Computed values

r2SCAN (VASP) run on Ag (silver) [Fm-3m], substitutional Si on the Ag site at the (111) intrinsic stacking fault finished: relaxation volume at a bulk-like site far from the fault plane = -2.4 Å3
DD-r2SCAN run on beta-Si3N4 [P63/m], Pd on Si's site, in its lowest form at each charge (remark: not checked against measurements) finished: relaxation volume in charge state -2 with the Fermi level at the valence band maximum = 13.6 Å3, Ω_rel for q = -2 with E_F at the conduction-band minimum = 9.1 Å3
DFT-r2SCAN run on zinc-blende SiGe, Zn_i center, an ordered alloy, in its lowest form at each charge (remark: not checked against measurements) finished: relaxation volume in charge state +1 with the Fermi level at the valence band maximum = 13.4 Å3, Ω_rel for q = +1 with E_F at the conduction-band minimum = 10.5 Å3, biaxial strain coefficient of the formation energy ((001) plane, tensile strain positive) in charge state +1, Fermi energy at the valence-band maximum = -91 meV/%, formation energy strain slope, uniaxial tension ∥ [110], q = +1, E_F − E_VBM = 0 = -44 meV/%
DFT-HSE06 run on rutile GeO2 [P42/mnm], vacancy of Ge next to interstitial H, in its lowest form at each charge (remark: not checked against measurements) finished: relaxation volume in charge state -3 with the Fermi level at the valence band maximum = 7.9 Å3, Ω_rel for q = -3 with E_F at the conduction-band minimum = -17.4 Å3, biaxial strain coefficient of the formation energy ((001) plane, tensile strain positive) in charge state -3, Fermi energy at the valence-band maximum = -235 meV/%, formation energy strain slope, uniaxial tension ∥ [100], q = -3, E_F − E_VBM = 0 = -64 meV/%